Relaxed structures from a DFT study of a C vacancy near the interface of SiO2 on the polar faces of 4H-SiC (model 3)

They can include metastable forms and reference structures, such as a clean host or a free molecule. Learned potentials proposed many of the starting structures, and made any amorphous part.

A periodic cell (C90H8O62Si119, charge -2), relaxed in r2SCAN:
279
Lattice="11.0972 0 0 -0.4268 11.089 0 -0.2774 0.1456 26.3739" pbc="T T T"
C 4.113 4.498 0.589
C 3.258 7.489 0.567
C 0.025 0.056 0.738
C 8.019 0.792 0.66
C 5.017 1.53 0.684
C 1.945 2.188 0.739
C 10.115 3.016 0.717
C 7.126 3.769 0.666
C 1.139 5.225 0.728
C 6.299 6.713 0.745
C 5.497 9.649 0.661
C 9.284 5.97 0.784
C 0.318 8.178 0.778
C 8.497 8.989 0.811
C 2.404 10.414 0.829
Si 3.703 2.756 1.227
Si 9.758 1.268 1.271
Si 6.724 2.032 1.303
Si 0.712 3.502 1.328
Si 8.837 4.247 1.32
Si 5.838 4.986 1.297
Si 2.852 5.743 1.252
Si 8.015 7.208 1.336
Si 4.998 7.945 1.29
Si 4.177 10.889 1.275
Si -0.119 6.461 1.361
Si 2.015 8.662 1.364
Si 10.216 9.45 1.402
Si 7.16 10.189 1.364
Si 1.613 0.549 1.612
C 3.706 2.766 3.15
C 9.713 1.281 3.188
C 6.711 2.027 3.187
C 0.73 3.503 3.215
C 8.838 4.241 3.206
C 5.843 4.985 3.18
C 2.869 5.735 3.159
C -0.113 6.464 3.237
C 8 7.222 3.215
C 4.993 7.947 3.181
C 2.024 8.671 3.245
C 7.149 10.17 3.229
C 4.154 10.894 3.184
C 10.161 9.431 3.271
C 1.599 0.548 3.396
Si 6.284 0.304 3.847
Si 8.422 2.514 3.837
Si 5.42 3.262 3.817
Si 2.442 4.006 3.822
Si 7.56 5.481 3.835
Si 4.567 6.221 3.825
Si 6.708 8.438 3.843
Si 3.328 1.054 3.882
Si 0.295 1.797 3.903
Si 10.549 4.741 3.859
Si 1.595 6.949 3.866
Si 9.71 7.701 3.876
Si 3.727 9.175 3.856
Si 0.751 9.892 3.942
Si 8.864 10.658 3.872
C 6.283 0.302 5.732
C 8.417 2.517 5.727
C 5.422 3.263 5.709
C 2.443 4.007 5.717
C 10.553 4.744 5.743
C 7.559 5.482 5.722
C 4.568 6.225 5.712
C 1.593 6.958 5.747
C 6.706 8.436 5.726
C 3.723 9.181 5.743
C 3.31 1.052 5.761
C 0.301 1.791 5.772
C 9.701 7.701 5.756
C 0.742 9.908 5.805
C 8.852 10.653 5.755
Si 1.592 0.559 6.412
Si 9.695 1.29 6.389
Si 6.702 2.031 6.357
Si 3.719 2.782 6.374
Si 0.739 3.516 6.386
Si 8.844 4.249 6.362
Si 5.845 4.993 6.353
Si 2.869 5.728 6.376
Si -0.113 6.472 6.39
Si 7.99 7.208 6.37
Si 5 7.944 6.369
Si 2.022 8.676 6.411
Si 10.127 9.419 6.418
Si 7.139 10.155 6.374
Si 4.152 10.902 6.388
C 6.694 2.031 8.23
C 3.706 2.783 8.245
C 8.846 4.254 8.232
C 5.837 4.998 8.226
C 2.86 5.735 8.248
C 7.994 7.211 8.242
C 4.999 7.946 8.24
C 1.585 0.559 8.294
C 9.695 1.286 8.255
C 0.739 3.511 8.258
C -0.111 6.481 8.262
C 2.015 8.683 8.281
C 10.128 9.423 8.298
C 7.139 10.15 8.25
C 4.141 10.903 8.258
Si 7.126 3.769 8.849
Si 10.97 0.06 8.942
Si 7.983 0.794 8.869
Si 4.972 1.552 8.888
Si 2.016 2.289 8.935
Si 10.125 3.012 8.886
Si 4.122 4.503 8.902
Si 1.155 5.238 8.911
Si 9.28 5.986 8.888
Si 6.288 6.722 8.876
Si 3.294 7.453 8.917
Si 8.425 8.921 8.929
Si 5.424 9.671 8.891
Si 2.437 10.405 8.931
Si 0.318 8.195 8.959
C 7.97 0.789 10.73
C 7.117 3.779 10.706
C 6.299 6.73 10.745
C 10.96 0.064 10.842
C 4.952 1.562 10.764
C 2.012 2.289 10.837
C 10.116 2.999 10.755
C 4.101 4.513 10.777
C 1.135 5.226 10.769
C 9.291 5.988 10.756
C 3.303 7.467 10.781
C 8.438 8.912 10.833
C 5.425 9.678 10.764
C 2.434 10.409 10.81
C 0.331 8.198 10.864
Si 6.681 2.045 11.292
Si 8.844 4.258 11.32
Si 5.812 5.015 11.337
Si 9.638 1.298 11.43
Si 0.713 3.519 11.443
Si 5.012 7.941 11.399
Si 7.138 10.154 11.393
Si 4.142 10.914 11.408
Si 1.589 0.552 11.459
Si 3.709 2.825 11.508
Si 2.807 5.764 11.515
Si -0.093 6.453 11.482
Si 8.009 7.161 11.451
Si 2.06 8.676 11.525
Si 10.147 9.423 11.524
C 6.66 2.038 13.096
C 8.84 4.263 13.137
C 5.744 5.053 13.152
C 1.586 0.543 13.339
C 9.57 1.29 13.335
C 0.636 3.456 13.319
C -0.018 6.401 13.345
C 5.091 7.966 13.251
C 7.144 10.147 13.26
C 4.169 10.932 13.293
C 8.044 7.12 13.377
C 2.148 8.636 13.413
C 3.709 2.857 13.497
C 10.168 9.429 13.473
Si 6.305 0.366 13.77
Si 0.196 1.742 13.848
Si 6.773 8.391 13.844
Si 3.312 1.066 13.939
Si 8.232 2.67 13.861
Si 5.57 3.354 13.901
Si 10.482 4.747 13.873
Si 7.468 5.294 13.883
Si 3.852 9.175 13.947
Si 4.541 6.301 13.979
Si 2.151 6.473 13.991
Si 9.807 7.619 14.001
Si 0.86 9.872 14.049
Si 8.787 10.653 13.989
Si 2.221 3.995 14.227
C 7.116 3.749 15.109
O 6.452 0.589 15.39
O -0.024 1.71 15.463
O 10.23 4.793 15.527
O 5.134 6.023 15.54
H 9.766 7.608 15.486
O 6.735 8.341 15.479
O 3.355 0.86 15.57
O 1.817 7.034 15.638
O 4.235 9.167 15.597
O 8.465 10.686 15.632
O 1.048 10.121 15.708
O 1.925 3.412 15.816
H 7.12 3.767 16.194
Si 7.121 11.125 16.436
Si 5.557 8.794 16.493
Si 0.858 2.451 16.585
Si 1.945 11.167 16.585
Si 10.556 4.796 17.1
Si 4.829 6.101 17.104
Si 1.93 6.615 17.17
O 6.297 10.006 17.295
O 1.535 1.23 17.4
O 7.936 1.225 17.457
O -0.169 3.275 17.542
O 3.301 5.82 17.489
O 0.728 5.642 17.57
O 5.24 7.614 17.564
O 2.797 10.498 17.786
O 5.648 4.949 17.891
O 9.385 5.493 18.005
O 1.854 7.752 18.357
Si 7.643 1.66 18.953
O 7.09 3.172 19.072
Si 5.785 4.111 19.248
Si 9.669 6.245 19.422
O 10.549 7.62 19.416
Si 2.634 10.5 19.386
O 4.515 3.168 19.628
Si 0.974 8.158 19.65
O 6.573 0.666 19.685
O 9.035 1.583 19.788
O 1.222 9.771 19.79
O 3.886 9.598 19.915
O 3.111 0.909 20.041
O 8.216 6.639 20.007
O 10.442 5.155 20.367
O 6.029 5.172 20.45
O 5.931 7.847 20.516
Si 3.885 2.156 20.736
Si 6.824 6.533 20.804
Si 4.824 8.911 21.029
O 1.417 7.579 21.122
Si 6.313 0.581 21.29
Si 9.075 1.682 21.389
O 5.055 1.519 21.666
O 2.952 3.018 21.739
O 9.434 3.177 21.847
Si 10.385 4.48 21.824
O 5.626 10.138 21.751
O 10.147 0.65 22.01
O 7.629 1.222 21.988
O 3.861 8.102 22.039
O 2.838 5.67 22.089
Si 2.508 7.252 22.266
O 0.728 4.113 22.434
O 7.176 6.421 22.389
Si 2.331 4.224 22.608
O 9.699 5.549 22.809
O 8.732 9.631 23.253
Si 8.306 5.997 23.447
Si 9.498 11.05 23.445
O 2.03 7.59 23.822
O -0.133 11.002 24.117
O 2.731 4.162 24.195
O 8.699 7.281 24.332
Si 8.059 8.735 24.422
O 9.028 0.834 24.46
O 7.8 4.901 24.493
O 6.452 8.604 24.518
O 5.298 4.156 24.595
O 7.133 2.428 24.656
O 4.073 6.404 24.746
O 3.962 9.11 24.668
O 5.966 11.095 24.651
Si 3.163 7.732 25.032
Si 3.923 4.821 25.1
Si 7.589 0.991 25.185
Si 6.769 3.882 25.192
Si 5.385 9.669 25.184
Si 0.812 0.391 25.562
O 1.348 1.968 25.689
O 8.526 9.453 25.784
O 1.74 10.552 25.776
H 4.747 1.658 25.96
H 9.869 3.186 25.993
H 0.805 5.365 26.003
H 6.041 6.854 26.024
H 9.043 6.126 26.071
H 0.038 8.335 26.054

A periodic cell (C90H8O62Si119, charge +2), relaxed in r2SCAN:
279
Lattice="11.0972 0 0 -0.4268 11.089 0 -0.2774 0.1456 26.3739" pbc="T T T"
C 4.123 4.501 0.592
C 3.272 7.491 0.592
C 0.035 0.059 0.741
C 8.032 0.793 0.666
C 5.029 1.532 0.694
C 1.958 2.189 0.746
C 10.129 3.018 0.724
C 7.139 3.772 0.668
C 1.154 5.226 0.739
C 5.506 9.652 0.675
C 9.296 5.975 0.781
C 6.311 6.716 0.754
C 0.332 8.179 0.786
C 8.506 8.983 0.808
C 2.412 10.417 0.836
Si 3.715 2.758 1.219
Si 9.77 1.268 1.262
Si 6.739 2.034 1.295
Si 0.725 3.502 1.325
Si 8.849 4.249 1.308
Si 5.85 4.986 1.288
Si 2.867 5.743 1.251
Si 8.027 7.209 1.332
Si 5.011 7.948 1.292
Si 4.188 10.891 1.271
Si -0.106 6.462 1.353
Si 2.027 8.664 1.366
Si 10.225 9.452 1.39
Si 7.173 10.189 1.355
Si 1.621 0.549 1.609
C 9.728 1.28 3.199
C 6.728 2.026 3.196
C 3.723 2.764 3.162
C 0.747 3.502 3.228
C 8.855 4.241 3.212
C 5.86 4.984 3.19
C 2.885 5.732 3.176
C -0.098 6.463 3.248
C 8.016 7.219 3.226
C 5.01 7.945 3.198
C 7.166 10.167 3.237
C 4.169 10.893 3.197
C 2.039 8.67 3.262
C 10.174 9.43 3.278
C 1.613 0.547 3.406
Si 6.302 0.303 3.839
Si 8.439 2.513 3.827
Si 5.438 3.258 3.807
Si 2.459 4.003 3.814
Si 10.563 4.739 3.848
Si 7.578 5.478 3.825
Si 4.585 6.218 3.818
Si 6.725 8.437 3.837
Si 3.744 9.174 3.85
Si 3.344 1.05 3.873
Si 0.309 1.795 3.895
Si 1.611 6.946 3.857
Si 9.724 7.7 3.865
Si 0.765 9.89 3.932
Si 8.878 10.657 3.863
C 6.303 0.298 5.748
C 8.437 2.514 5.741
C 5.444 3.258 5.722
C 2.463 4 5.738
C 7.582 5.478 5.735
C 4.59 6.218 5.734
C 6.727 8.431 5.743
C 3.33 1.044 5.773
C 0.32 1.786 5.787
C 10.571 4.74 5.757
C 1.613 6.952 5.767
C 9.719 7.699 5.769
C 3.743 9.176 5.759
C 0.759 9.905 5.816
C 8.869 10.65 5.769
Si 5.875 4.984 6.334
Si 1.612 0.554 6.396
Si 9.712 1.286 6.381
Si 6.725 2.026 6.35
Si 3.745 2.769 6.354
Si 0.755 3.51 6.368
Si 8.863 4.243 6.355
Si 2.891 5.721 6.354
Si -0.1 6.468 6.37
Si 8.009 7.202 6.362
Si 5.023 7.942 6.355
Si 2.041 8.677 6.39
Si 10.143 9.418 6.404
Si 7.158 10.152 6.368
Si 4.176 10.897 6.381
C 5.878 4.987 8.239
C 1.607 0.555 8.307
C 9.716 1.281 8.271
C 6.721 2.024 8.252
C 3.736 2.763 8.254
C 0.759 3.504 8.274
C 8.871 4.247 8.257
C 2.889 5.724 8.297
C -0.096 6.48 8.277
C 8.014 7.203 8.264
C 5.026 7.938 8.261
C 2.032 8.685 8.294
C 10.147 9.42 8.308
C 7.158 10.143 8.273
C 4.166 10.892 8.281
Si 4.191 4.463 8.838
Si 10.989 0.058 8.932
Si 8.008 0.785 8.871
Si 5.009 1.533 8.885
Si 2.042 2.279 8.918
Si 10.143 3 8.884
Si 7.159 3.754 8.857
Si 1.146 5.227 8.857
Si 9.296 5.978 8.886
Si 6.314 6.712 8.876
Si 3.323 7.481 8.862
Si 0.328 8.2 8.938
Si 8.445 8.918 8.923
Si 5.45 9.661 8.897
Si 2.46 10.409 8.922
C 7.151 3.768 10.745
C 7.997 0.776 10.753
C 4.987 1.541 10.787
C 2.046 2.288 10.845
C 10.155 2.998 10.78
C 4.174 4.472 10.777
C 1.161 5.234 10.805
C 9.327 5.982 10.784
C 6.319 6.712 10.776
C 3.311 7.463 10.814
C 8.456 8.906 10.847
C 5.437 9.64 10.801
C 2.455 10.4 10.832
C -0.114 0.065 10.853
C 0.34 8.208 10.873
Si 2.887 5.718 10.952
Si 6.717 2.025 11.313
Si 8.882 4.249 11.334
Si 9.665 1.291 11.437
Si 0.748 3.504 11.433
Si 5.876 5.006 11.369
Si 8.035 7.162 11.447
Si 5.034 7.905 11.426
Si 7.155 10.141 11.398
Si 4.168 10.891 11.415
Si 1.603 0.552 11.451
Si 3.747 2.777 11.492
Si -0.085 6.489 11.469
Si 2.04 8.695 11.502
Si 10.148 9.439 11.521
C 6.709 2.003 13.131
C 8.902 4.258 13.164
C 5.799 5.003 13.218
C 1.61 0.583 13.338
C 0.733 3.547 13.331
C 4.999 7.853 13.321
C 7.137 10.112 13.271
C 4.184 10.898 13.307
C 9.614 1.302 13.363
C -0.032 6.466 13.39
C 8.037 7.106 13.378
C 2.104 8.678 13.447
C 3.78 2.832 13.502
C 10.163 9.454 13.489
Si 6.326 0.332 13.81
Si 0.239 1.783 13.867
Si 8.288 2.649 13.885
Si 10.508 4.759 13.929
Si 7.545 5.271 13.933
Si 6.755 8.36 13.854
Si 3.348 1.035 13.955
Si 5.655 3.291 13.96
O 2.83 5.657 13.963
Si 9.723 7.686 14.037
Si 3.859 9.177 14.003
Si 8.783 10.655 14.017
Si 1.58 7.032 14.148
Si 0.805 9.986 14.092
Si 2.357 3.86 14.186
Si 4.724 6.165 14.174
C 7.183 3.725 15.157
O 6.462 0.534 15.424
O 0.061 1.83 15.472
H 9.715 7.635 15.516
O 6.723 8.258 15.471
O 3.396 0.88 15.574
O 10.253 4.848 15.552
O 4.23 9.147 15.627
O 8.469 10.646 15.643
O 1.552 7.294 15.742
O 1.032 10.226 15.722
O 2.007 3.565 15.768
H 7.218 3.696 16.24
Si 5.57 8.746 16.509
Si 7.137 11.085 16.49
Si 2.402 0.147 16.627
Si 0.934 2.573 16.603
Si 4.762 6.007 16.753
O 3.206 5.866 17.097
Si 10.524 4.863 17.157
Si 1.865 6.723 17.244
O 6.321 9.927 17.311
O 1.642 1.374 17.391
O 5.252 7.432 17.386
O 7.978 1.181 17.47
O -0.11 3.357 17.545
O 5.468 4.776 17.52
O 0.704 5.712 17.578
O 2.782 10.511 17.796
O 9.349 5.565 18.007
O 1.942 7.746 18.477
Si 7.635 1.713 18.943
O 7.043 3.215 18.85
Si 5.718 4.131 19.009
O 10.58 7.661 19.382
Si 2.644 10.541 19.419
O 4.48 3.209 19.509
Si 9.655 6.314 19.451
O 6.565 0.732 19.672
Si 0.977 8.206 19.732
O 9.014 1.708 19.784
O 1.223 9.816 19.791
O 3.896 9.634 19.902
O 3.113 0.964 20.009
O 8.217 6.759 20.003
O 5.982 5.323 20.059
O 10.429 5.185 20.33
O 5.919 7.918 20.537
Si 3.878 2.237 20.684
Si 6.783 6.566 20.718
Si 4.815 8.978 21.064
O 1.378 7.637 21.194
Si 6.301 0.663 21.288
Si 9.076 1.735 21.398
O 5.056 1.631 21.616
O 2.943 3.113 21.659
Si 10.39 4.532 21.814
O 5.596 10.228 21.757
O 9.466 3.215 21.863
O 10.124 0.666 21.992
O 7.618 1.297 21.979
O 2.867 5.74 22.085
O 3.83 8.191 22.063
O 7.079 6.236 22.282
Si 2.505 7.304 22.314
O 0.74 4.209 22.418
Si 2.343 4.291 22.586
O 9.664 5.616 22.742
O 8.73 9.646 23.246
Si 8.241 5.97 23.376
Si 9.498 11.063 23.434
O 2.021 7.606 23.866
O -0.129 11.026 24.106
O 2.747 4.188 24.169
O 8.588 7.27 24.247
Si 8.034 8.746 24.398
O 9.029 0.833 24.463
O 7.82 4.88 24.468
O 6.426 8.638 24.505
O 5.308 4.173 24.598
O 7.129 2.428 24.664
O 3.939 9.136 24.7
O 5.948 11.119 24.669
O 4.083 6.426 24.764
Si 3.932 4.837 25.089
Si 3.166 7.746 25.057
Si 7.591 0.995 25.183
Si 6.779 3.887 25.181
Si 5.371 9.691 25.188
Si 0.821 0.399 25.551
O 1.362 1.974 25.701
O 8.541 9.411 25.779
O 1.742 10.553 25.788
H 4.759 1.66 25.968
H 9.886 3.188 25.999
H 0.823 5.363 26.013
H 6.052 6.865 26.032
H 9.049 6.135 26.063
H 0.057 8.336 26.062

A periodic cell (C90H8O62Si119), relaxed in r2SCAN:
279
Lattice="11.0972 0 0 -0.4268 11.089 0 -0.2774 0.1456 26.3739" pbc="T T T"
C 4.111 4.512 0.594
C 3.25 7.504 0.572
C 0.019 0.071 0.747
C 8.016 0.805 0.67
C 5.014 1.545 0.697
C 10.113 3.031 0.731
C 7.127 3.785 0.673
C 1.137 5.238 0.74
C 5.489 9.664 0.671
C 1.942 2.203 0.751
C 9.28 5.987 0.787
C 6.294 6.727 0.755
C 0.314 8.192 0.788
C 8.491 8.995 0.814
C 2.398 10.43 0.84
Si 3.7 2.771 1.232
Si 9.754 1.282 1.275
Si 6.723 2.047 1.307
Si 0.71 3.516 1.337
Si 8.835 4.262 1.324
Si 5.836 4.998 1.3
Si 2.85 5.757 1.254
Si 8.01 7.22 1.344
Si 4.991 7.958 1.291
Si 4.172 10.904 1.281
Si -0.122 6.475 1.364
Si 2.011 8.676 1.369
Si 10.209 9.464 1.403
Si 7.156 10.2 1.363
Si 1.608 0.563 1.619
C 9.711 1.295 3.201
C 6.71 2.041 3.2
C 3.706 2.78 3.165
C 0.73 3.517 3.231
C 8.837 4.256 3.219
C 5.842 4.997 3.193
C 2.868 5.748 3.172
C -0.116 6.477 3.25
C 7.997 7.232 3.23
C 4.99 7.958 3.193
C 7.147 10.181 3.237
C 4.152 10.908 3.199
C 2.022 8.684 3.258
C 10.157 9.444 3.281
C 1.598 0.563 3.41
Si 6.284 0.317 3.85
Si 8.421 2.527 3.841
Si 5.419 3.274 3.825
Si 2.442 4.019 3.829
Si 7.557 5.491 3.843
Si 4.566 6.232 3.83
Si 6.705 8.45 3.845
Si 3.328 1.069 3.89
Si 0.293 1.811 3.907
Si 10.547 4.754 3.864
Si 1.594 6.961 3.868
Si 9.706 7.714 3.878
Si 3.726 9.188 3.859
Si 0.748 9.905 3.942
Si 8.86 10.671 3.873
C 6.285 0.315 5.747
C 8.418 2.529 5.743
C 5.424 3.275 5.731
C 2.445 4.018 5.737
C 7.556 5.49 5.746
C 4.57 6.234 5.732
C 6.705 8.447 5.74
C 3.314 1.067 5.782
C 0.302 1.805 5.787
C 10.552 4.755 5.76
C 1.594 6.968 5.763
C 9.698 7.713 5.77
C 3.724 9.193 5.757
C 0.741 9.922 5.814
C 8.85 10.667 5.768
Si 1.593 0.574 6.409
Si 9.696 1.303 6.392
Si 6.706 2.042 6.365
Si 3.725 2.798 6.39
Si 0.74 3.529 6.389
Si 8.843 4.257 6.371
Si 5.843 5.001 6.37
Si 2.871 5.738 6.382
Si -0.116 6.483 6.388
Si 7.986 7.217 6.375
Si 5.002 7.955 6.372
Si 2.022 8.691 6.404
Si 10.124 9.433 6.412
Si 7.138 10.166 6.378
Si 4.158 10.914 6.393
C 1.588 0.578 8.303
C 9.701 1.299 8.271
C 6.703 2.039 8.254
C 3.718 2.801 8.284
C 0.746 3.527 8.277
C 8.849 4.258 8.258
C 5.835 5.002 8.268
C 2.862 5.748 8.274
C -0.115 6.493 8.275
C 7.988 7.217 8.262
C 5.001 7.95 8.257
C 2.015 8.702 8.287
C 10.126 9.437 8.303
C 7.139 10.156 8.27
C 4.152 10.912 8.279
Si 10.975 0.073 8.936
Si 7.993 0.798 8.876
Si 4.987 1.558 8.899
Si 2.024 2.304 8.939
Si 10.137 3.021 8.896
Si 7.13 3.773 8.873
Si 4.12 4.524 8.946
Si 1.156 5.256 8.908
Si 9.274 5.993 8.884
Si 6.283 6.724 8.895
Si 3.294 7.473 8.903
Si 0.313 8.213 8.938
Si 8.426 8.928 8.926
Si 5.428 9.666 8.904
Si 2.442 10.428 8.916
C 7.992 0.781 10.747
C 10.973 0.074 10.847
C 4.979 1.559 10.79
C 10.151 3.009 10.787
C 7.127 3.776 10.75
C 1.127 5.261 10.788
C 9.278 5.991 10.764
C 6.287 6.72 10.787
C 3.285 7.508 10.778
C 8.44 8.909 10.841
C 5.427 9.647 10.802
C 2.441 10.446 10.807
C 2.033 2.309 10.855
C 4.083 4.553 10.883
C 0.322 8.222 10.857
Si 6.711 2.03 11.311
Si 8.867 4.256 11.333
Si 9.663 1.301 11.433
Si 5.827 5.01 11.4
Si -0.131 6.484 11.435
Si 4.985 7.901 11.435
Si 7.143 10.143 11.394
Si 4.16 10.9 11.409
Si 1.593 0.577 11.453
Si 3.739 2.806 11.523
Si 0.758 3.548 11.454
Si 2.75 5.87 11.515
Si 8.001 7.163 11.45
Si 2.042 8.741 11.462
Si 10.138 9.442 11.513
C 6.742 1.973 13.123
C 8.938 4.242 13.158
C 5.866 4.958 13.241
C 1.605 0.582 13.342
C -0.093 6.477 13.338
C 4.975 7.786 13.348
C 7.136 10.093 13.264
C 4.198 10.85 13.298
C 9.634 1.297 13.352
C 0.807 3.558 13.374
C 8.023 7.097 13.381
C 2.082 8.754 13.386
C 3.827 2.718 13.507
C 10.152 9.45 13.477
Si 6.33 0.31 13.792
Si 1.654 6.986 13.812
Si 6.728 8.333 13.849
Si 3.366 0.973 13.943
Si 0.259 1.796 13.872
Si 8.319 2.632 13.871
Si 10.553 4.76 13.906
Si 7.579 5.241 13.932
Si 5.687 3.245 13.956
Si 9.717 7.676 14.02
Si 3.845 9.131 13.989
Si 8.784 10.649 14.001
Si 0.801 9.971 14.064
Si 2.491 3.766 14.284
Si 4.759 6.039 14.255
O 3.234 5.261 14.38
C 7.226 3.682 15.159
O 6.448 0.528 15.411
O 0.028 1.788 15.479
O 10.262 4.81 15.533
O 1.705 7.132 15.489
H 9.723 7.632 15.502
O 6.737 8.305 15.471
O 3.384 0.817 15.569
O 4.22 9.128 15.628
O 8.467 10.663 15.634
O 1.03 10.151 15.715
O 2.054 3.396 15.839
H 7.275 3.646 16.242
Si 5.571 8.756 16.504
Si 7.128 11.089 16.467
Si 0.929 2.478 16.621
Si 1.971 11.16 16.609
Si 4.852 6.025 16.762
Si 1.929 6.707 17.042
Si 10.588 4.833 17.113
O 3.297 5.886 17.152
O 6.311 9.951 17.313
O 1.58 1.24 17.41
O 5.317 7.457 17.425
O 7.965 1.188 17.46
O 0.763 5.716 17.461
O -0.068 3.334 17.56
O 5.542 4.794 17.572
O 2.844 10.494 17.777
O 9.422 5.519 18.005
O 1.903 7.805 18.247
Si 7.649 1.697 18.939
O 7.073 3.205 18.92
Si 5.751 4.133 19.039
Si 9.713 6.285 19.426
O -0.472 7.635 19.355
Si 2.687 10.522 19.388
O 4.508 3.208 19.537
Si 1.046 8.174 19.594
O 6.581 0.715 19.677
O 1.27 9.786 19.749
O 9.034 1.666 19.779
O 3.933 9.614 19.9
O 3.152 0.939 20.003
O 8.271 6.716 19.992
O 6.009 5.309 20.117
O 10.485 5.184 20.347
O 6.001 7.929 20.518
Si 3.902 2.216 20.685
Si 6.837 6.56 20.711
O 1.521 7.574 21.037
Si 4.871 8.961 21.043
Si 6.322 0.651 21.289
Si 9.091 1.728 21.388
O 5.073 1.61 21.629
O 2.952 3.068 21.672
O 9.481 3.212 21.843
Si 10.417 4.523 21.818
O 5.628 10.214 21.759
O 10.135 0.666 22.003
O 7.635 1.297 21.979
O 3.914 8.136 22.041
O 2.906 5.695 22.081
Si 2.564 7.273 22.243
O 7.127 6.259 22.286
O 0.759 4.184 22.433
Si 2.364 4.259 22.59
O 9.696 5.597 22.767
O 8.717 9.655 23.253
Si 8.271 5.972 23.386
Si 9.487 11.07 23.445
O 2.043 7.614 23.783
O -0.143 11.028 24.12
O 2.759 4.166 24.176
O 8.609 7.28 24.253
Si 8.029 8.748 24.407
O 9.017 0.848 24.465
O 7.83 4.883 24.472
O 6.421 8.634 24.511
O 5.315 4.202 24.599
O 7.112 2.437 24.667
O 3.936 9.142 24.679
O 5.948 11.119 24.664
O 4.062 6.428 24.755
Si 3.149 7.754 25.023
Si 3.929 4.842 25.098
Si 7.579 1.005 25.191
Si 6.779 3.9 25.191
Si 5.364 9.694 25.189
Si 0.805 0.41 25.565
O 1.344 1.986 25.703
O 8.527 9.422 25.782
O 1.73 10.568 25.788
H 4.744 1.674 25.972
H 9.869 3.203 26.006
H 0.801 5.374 26.014
H 6.039 6.87 26.034
H 9.032 6.145 26.071
H 0.034 8.35 26.064
